First-principles data

At the PBE+D3(BJ) level, a (100)-oriented surface of In₂AlAs₃ (#44) (4.2 Å thick film) (remark: doubtful: it includes the strain energy of another functional's geometry) shows a surface energy of 0.6 J/m².
According to r2SCAN, a (101̄0)-oriented surface of actinium nitride (#186) (14.7 Å thick film) has a surface energy of 0.8 J/m².
According to MEAM (force field), a (112̄0)-oriented surface of iron platinum (#166) (5.4 Å thick film) has a surface energy of 2.6 J/m².
According to PBE, a (010)-oriented surface of ordered In₀.₅Ga₀.₅AlS₃ (#8) (5.5 Å thick film) (remark: doubtful: it includes the strain energy of another functional's geometry) has a surface energy of 0.3 J/m².
According to PBE+D3, a (110)-oriented surface of aluminum arsenide (14.2 Å thick film) (remark: doubtful: it includes the strain energy of another functional's geometry) has a surface energy of 0.9 J/m².
At the LDA level, a (110)-oriented surface of Heusler TiFe₂Sn (8.4 Å thick film) (remark: doubtful: it includes the strain energy of another functional's geometry) shows a surface energy of 2.4 J/m².
According to BLYP, a (110)-oriented surface of niobium mononitride (#109) (6.1 Å thick film) (remark: doubtful: it includes the strain energy of another functional's geometry) has a surface energy of 2.2 J/m².
According to PBEsol, the (0001) surface of α-quartz SiO2 (P3221) (5.5 Å film) (remark: doubtful: it includes the strain energy of another functional's geometry) has a surface energy of 2.3 J/m². In experiments on SiO2 (quartz, P3121), the mean surface energy is 0.78 J/m² (powder).